Simulation summary

Calculations on Ag replacing Al in ordered In0.5Al0.5P [P-4m2] with DD-RSH-CAM (remark: a further charge may be stable) yield a lowest stable defect charge state of -2 e.
With r2SCAN on HSE06 geometries, we obtain for Sr on Hf's site next to Ta on Hf's site in HfO2 [Pca21] (charge -2, spin 1/2, about C1 symmetry, nucleus: Ta with 7 O at 1.90 to 2.30 Å, part of the defect and with the most spin) (remark: transition-metal guests' couplings missed their lab check; the electron may be partly the host's own; the orbital term is left out, and may be large; the isotropic part lacks core polarization; in a test radical the isotropic part was over 25% off the all-electron value) an anisotropic hf constant b(¹⁸¹Ta) (defined by A∥ = a + 2b) of -61.4 MHz.
Calculations on the formation of AlI2* and I* from AlI3* on the Al/Ir-terminated IrAl(110) slab with F preadsorbed at an areal density of 9.8 nm⁻² (lateral cell area: 1.02 nm²) with harmonic transition-state theory on r2SCAN+rVV10//rev-vdW-DF2 (remark: the same calculation in rev-vdW-DF2 missed its lab check on clean surfaces' barriers; the layer has a lower arrangement that the search missed; the barrier may be too high, as the path starts above the reactants' lowest state; the saddle has no imaginary mode on a rigid slab; the surface itself rearranges; the layer rearranges into a higher form than its reference, and a lower one may exist; the search may have missed a lower arrangement of the layer; may include a further rebuilding of the surface; may be too fast, as any rise to the separated fragments isn't counted) yield a base-10 logarithm of the reaction probability per incident gas molecule at 300 °C, if not blocked by the layer of 0.0.
Calculations on H diffusion along the coincidence interface of Mo(110) with β-Si3N4(0001) (near-coincidence 15:2 cell, rotated through 19.5°, Si3N4 layer under 3.6% and 1.5% in-plane strain) with RPBE (remark: the same calculation in r2SCAN missed its lab check; an idealized interface) yield an excess energy of H on a substitutional site over the most favorable H configuration there of 1.00 eV and an excess energy of H on an interstitial site over the most favorable H configuration there of 0.00 eV.
With PBEsol on r2SCAN+rVV10 geometries, we obtain for an MFM capacitor at V = 0 (film: Pca21 Hf0.5Zr0.5O2 (001), both electrodes: TaC (111) with Ta termination) (8 cation planes thick, ordered alloy, rock-salt TaC strained to fit the film, abrupt single-domain model, polarization counted from cubic fluorite, polarized from bottom to top, with one O moved from the film's outermost layer into the electrode at the bottom interface, one per 79 Å², neutral cell) (remark: the same calculation in r2SCAN+rVV10 missed its lab check) a reaction energy for oxygen transfer from the film into the electrode of 6.99 eV.
Calculations on a surface Ge atom (bonded to 3 Ge, and to Al of the adsorbate; 0.3 Å below the adsorbate-free surface's top heavy atom) beside intact adsorbed AlMe2Cl on adsorbate-free Ge(100) with buckled Ge-Ge dimers in a p(2×2) arrangement (surface concentration Γ = 0.78 nm⁻²) with r2SCAN on r2SCAN+rVV10 geometries (remark: at best metastable, as a reacted form is lower) yield a Bader atomic charge q(Ge) in the electronic ground state of -0.37 e and a q_Bader(Ge) with the core hole (hole charge included) of -0.59 e.
With r2SCAN+rVV10, we obtain for a surface O atom (bonded to 2 Zr, and to Al of the adsorbate; 0.6 Å below the adsorbate-free surface's top heavy atom) beside the adsorbed product of the step O-H* + AlCl3 → O-AlCl2* + HCl on hydroxylated monoclinic ZrO2(001), with 7.5 bridging OH per nm² (coverage 0.93 per nm²) (remark: the product may have lower forms) a shortest O-Zr bond distance of 2.10 angstrom, a longest O–Zr bond length of 2.20 angstrom and an O–Al(ads) bond length of 1.80 angstrom.
Calculations on tetragonal (P4mm) KNbO3(001) sandwiched between short-circuited Ir(001) electrodes (16 cation planes thick, ending in NbO2 below and KO above, fcc Ir strained to fit the film, abrupt single-domain model, polarized toward the top interface, reached by spontaneous reversal from the opposite polarity, at the interface that the polarization points away from) with r2SCAN+rVV10 (remark: not checked against measurements) yield an areal density of O(film)–Ir(electrode) contacts of 12.7 per nm², a shortest contact distance between film O and electrode Ir atoms of 2.09 angstrom, an average contact length d_avg from oxygen in the film to iridium in the electrode of 2.09 angstrom, an areal density of Nb(film)–Ir(electrode) contacts of 25.4 per nm², a shortest contact distance between film Nb and electrode Ir atoms of 2.89 angstrom and an average contact length d_avg from niobium in the film to iridium in the electrode of 2.90 angstrom.